DFT-HSE06 gives substitutional Nb on the Zr site paired with substitutional Ge on the Zr site in monoclinic ZrO2 (charge -2, spin 1/2, about C1 symmetry, nucleus: Zr with 7 O at 2.05 to 2.28 Å, 3.42 Å from the atom with the most spin) (remark: not checked against measurements) a C_Q(⁹¹Zr) of -22.9 MHz and a η_Q of 0.15. DFT-HSE06 gives H at an interstitial site paired with substitutional La on the Zr site in ordered Hf0.5Zr0.5O2 (Pc, No. 7) (polar orthorhombic phase, Hf and Zr in alternate (001) planes, charge -1, spin 1/2, about C1 symmetry, nucleus: Zr with 7 O at 2.08 to 2.21 Å, 3.29 Å from the atom with the most spin) (remark: not checked against measurements; this charge is never the stable one; the sign means little, as η is near 1) a C_Q(⁹¹Zr) of -11.2 MHz and a η_Q of 0.90.